DFT results

At the optB88-vdW//r2SCAN+rVV10 level, the reaction Hf(NEtMe)4 → Hf(NEtMe)3* + NEtMe* (Hf(NEtMe)4 = tetrakis(ethylmethylamido)hafnium) on a-Ta2O5 with an OH site density of 4.7 sites/nm² (1.27 nm² supercell) (remark: r2SCAN+rVV10 missed its lab check on barriers; crowded by its periodic images; one patch of a glass that a learned potential made; other bonds change too; the slab has a lower form) shows an activation barrier (from the adsorbed state) of 0.66 eV.

According to optB88-vdW//r2SCAN+rVV10, the reaction PCl3 → PCl2* + Cl* on Si(100)-(2×1), with one H on each dimer atom (1.18 nm² cell) (remark: r2SCAN+rVV10 missed its lab check on barriers) has an activation barrier (from the adsorbed state) of 1.52 eV and a transition-state energy (relative to the separated reactants) of 1.09 eV.

According to r2SCAN+rVV10, the etch step *Hf + *OH + HBr(g) → *Hf-Br + H2O(g) (HBr turning OH into H2O) on aminated monoclinic HfO2(001), with 3.8 bridging NH2 and 3.8 bridging OH per nm² (1.06 nm² cell) (remark: not checked against measurements; a lower path may exist; the surface is metastable, as it has a lower form) has an activation barrier (from the adsorbed state) of 0.06 eV and a transition-state energy (relative to the separated reactants) of -0.27 eV.

At the ωB97M-V//r2SCAN+rVV10 level, the reaction OH* + OctPO3H2 → C8H18O3P* + H2O (OctPO3H2 = octylphosphonic acid) on a-SiO2 with an OH site density of 4.1 sites/nm² (2.90 nm² supercell) (remark: r2SCAN+rVV10 missed its lab check on barriers; one patch of a glass that a learned potential made; the slab has a lower form) shows an activation barrier (from the adsorbed state) of 1.03 eV and a transition-state energy (relative to the separated reactants) of -0.76 eV.

According to optB88-vdW//r2SCAN+rVV10, the reaction C2H5O* → C2H4O + H* at a full inhibitor layer of ethanol (bound by EtOH → C2H5O* + ½ H2; 6.7 per nm²) on clean W(110) (1.48 nm² supercell) (remark: r2SCAN+rVV10 missed its lab check on layers' densities and losses) has an activation barrier of 0.86 eV, a reaction energy (to the adsorbed products) of 0.25 eV, a reaction energy (to the separated products) of 1.48 eV and a desorption energy of the gaseous product of 1.23 eV.

At the rev-vdW-DF2//r2SCAN+rVV10 level, the reaction GaCl(g) + NH2* → NH(GaHCl)* (insertion in a surface bond) at a surface Ga atom on otherwise H-covered GaN(0001) (H on three top atoms in four, a neighbouring Ga bears H, 1.05 nm² cell) (remark: not checked against measurements; the surface rearranged as it relaxed) shows an activation barrier (from the adsorbed state) of 2.87 eV, a transition-state energy (relative to the separated reactants) of 1.19 eV and a reverse barrier of 1.64 eV.

At the RPBE//r2SCAN+rVV10 level, the reaction O-H* + O-Zr(C5H5)(NMe2)2* → (O)2Zr(C5H5)(NMe2)* + HNMe2 (later ligand exchange; following O-H* + ZrCp(NMe2)3 → O-Zr(C5H5)(NMe2)2* + HNMe2; the grafted Zr is bonded to two O of the surface) on hydroxylated monoclinic ZrO2(-111), with 4.5 bridging OH per nm² (1.33 nm² cell) (remark: r2SCAN+rVV10 missed its lab check on barriers; a higher saddle may lie on the way; may be largely strain) shows an activation barrier of 0.31 eV and a reverse barrier (from the adsorbed products) of 0.74 eV.

According to rev-vdW-DF2//r2SCAN+rVV10, the reaction Cl* + H* → HCl(g) (recombinative desorption) at the two atoms of one dimer (Si-Cl and Si-H) on Si(001)-(2×1), otherwise clean, 1 subsurface Ga atom under the site (2.36 nm² surface cell) (remark: r2SCAN+rVV10 missed its lab check on barriers; a lower path may exist; no saddle was found) has an activation barrier of 2.55 eV.

At the r2SCAN+rVV10 level, the reaction N-H* + MgCp2 → N-Mg(C5H5)* + CpH (first ligand exchange) on β-phase Si3N4(0001) with surface group densities of 6.0 nm⁻² (NH2) and 6.0 nm⁻² (NH) (1.50 nm² surface cell) (remark: this method missed its lab check on barriers; a higher saddle may lie on the way) shows an activation barrier (from the adsorbed state) of 1.36 eV, a transition-state energy (relative to the separated reactants) of 0.63 eV and a reverse barrier (from the adsorbed products) of 0.21 eV.

At the rev-vdW-DF2 on r2SCAN+rVV10 geometries level, the reaction Si-N + H2O → Si-OH + H-N of one molecule with one Si-N bond in amorphous SiBCN with 8% H (modelled as Si28B24N54C8H10) (at one 1.72 Å bond picked as typical, with the attacked Si bonded to 3 N and 1 C, and the leaving N to 1 B and 2 Si at angles of 108° and 117° to the bond) (remark: barely checked against measurements; the glass is a bond-switching model; other bonds change too; this glass's gap and easiest reactions may be those of defects; probably about 0.2 eV too low, to judge by coupled cluster on molecules; includes the molecule's move from another atom, where it may react more easily; the attacked bond doesn't fully break) shows an activation barrier (from the molecule's lowest state beside the bond) of 1.22 eV.

At the RPBE//r2SCAN+rVV10 level, the reaction H* + H* → H2(g) (recombinative desorption) with one atom from each of two neighbouring top atoms that aren't dimerised (GeH-H and GeH-H) on H-terminated Ge(001)-(2×1) under −1.5% in-plane strain (2.48 nm² surface cell) (remark: r2SCAN+rVV10 missed its lab check on barriers; a lower path may exist) shows an activation barrier of 1.87 eV and a reverse barrier (from an intermediate) of 2.18 eV.

According to rev-vdW-DF2//r2SCAN+rVV10, the reaction NH3(g) → NH2* + H* (dissociative adsorption; NH2 goes to the Al atom and H to the N atom) at two bonded surface atoms (bare Al and bare N) on bare AlN(11-20) (1.07 nm² surface cell) (remark: r2SCAN+rVV10 missed its lab check on barriers) has an activation barrier (from the adsorbed state) of 1.27 eV, a transition-state energy (relative to the separated reactants) of -0.59 eV and a reverse barrier of 0.87 eV.